| Formula | Case | Theory | Remark | Result |
|---|---|---|---|---|
| ZrO$_{2}$:Cr (Pca2₁, 6.25% cation-site substitution, 1.56% of O sites vacant for charge balance) | stress-free, one quasi-random Zr30Cr2O63 cell, uniform polarization reversal through the tetragonal structure | r²SCAN+rVV10 | - | mean anion displacement relative to the cations 0.519 angstrom; path-averaged Z* per anion -1.94 e |
| an adlayer of atomic I on Al-terminated θ-CuAl2(001) | 1.46 nm² cell | RPBE//rev-vdW-DF2 | not checked against measurements; the surface itself rearranges | integral formation energy per adsorbate at 7.5 nm⁻², referred to gaseous I2 -0.91 eV; integral formation energy per adsorbate at 8.2 nm⁻², referred to gaseous I2 -0.83 eV |
| F-Si(100) surface (2×1, 1 F on each dimer atom) | etch step (*Si)CF3 → *SiF + CF2(g) (CF2 leaving; once the site has reacted with 2 F2; C in place of the reacting Si atom), 1.18 nm² cell | rev-vdW-DF2//r²SCAN+rVV10 | r2SCAN+rVV10 missed its lab check on barriers; a lower path may exist; may include the relief of strain in an etched pit; other bonds change too; the saddle covers only part of the step | reverse barrier from an intermediate 1.26 eV |
| non-crystalline In-Zn oxide of metal composition In:Zn = 1:3 | Zn atom (bonded to 4 O; 3.30 Å from the defect) at interstitial H (charge -1; as a hydroxyl; nearest metals Zn at 2.2 Å, Zn at 2.3 Å, Zn at 2.4 Å, Zn at 2.6 Å and In at 2.8 Å) | r2SCAN | such values missed their lab check; a learned potential made the glass; it may ionize in a larger cell; metals trap two of the electrons, and in HSE06 such forms are almost never as stable as charge +1 | C_Q (e²qQ/h) of ⁶⁷Zn -24.3 MHz; η (EFG) 0.30 |
| InGaZnO$_{4}$ with an amorphous structure | O atom (bonded to 3 In and 1 Zn; 3.37 Å from the defect) at an O vacancy (charge +2; the missing O was bonded to 3 In and 1 Ga; nearest metals Ga at 2.1 Å, In at 2.3 Å, In at 2.4 Å, In at 2.5 Å and Zn at 3.1 Å) | r2SCAN | such values missed their lab check; a learned potential made the glass; includes a lasting rearrangement of the glass | ¹⁷O C_Q -3.57 MHz; η (EFG) 0.43 |
| isolated Tc⁰–Os⁰ atom pair | lowest electronic state found, the interaction energy over the bare nuclei's repulsion | scalar-relativistic r²SCAN | not checked against measurements; r2SCAN's free Tc atom has a configuration that isn't the lowest in CCSD(T); lacks spin-orbit coupling, which matters here | screening function at r = 1.1 Å 0.00319; screening function at r = 1.2 Å 0.00204; screening function at r = 1.3 Å 0.00126; screening function at r = 1.4 Å 0.000731; screening function at r = 1.5 Å 0.000377; screening function at r = 1.6 Å 0.000147 |
| bare Ru(0001) | (1,3-cyclohexadiene)(p-cymene)ruthenium adsorbed, 1.01 nm² cell | optB88-vdW//r²SCAN+rVV10 | not checked against measurements; crowded by its periodic images; the adsorbed molecule has a nearly broken bond | E$_{ads}$ of the molecule (negative = bound) -2.74 eV |
| H at a subsurface interstitial site of Si-terminated Mo$_{3}$Si(110) | 1.5 H atoms/nm², most stable site 2.15 to 4.3 Å deep | RPBE on rescaled rev-vdW-DF2 geometries | the same calculation in rev-vdW-DF2 missed its lab check on pure metals | energy change per hydrogen atom absorbed from H$_{2}$ gas (negative if energy is released) 1.03 eV; relative energy vs. surface H 0.98 eV |